First-principles data

Crystal & System & Theory & Remark & top harmonic frequency among the H vibrations [cm⁻¹] & Bader charge of the hydrogen atom [e] \\
\hline
oxygen vacancy occupied by one hydrogen atom in amorphous InGaZnO$_4$ (quench rate 3 K/ps) & H attached to both Ga (1.61 Å) and Zn (1.72 Å), 2.54 Å from the closest O, charge state q = +1 & r2SCAN meta-GGA & a learned potential made the glass; this method's wavenumbers just missed their lab check & 1933 & -0.46 \\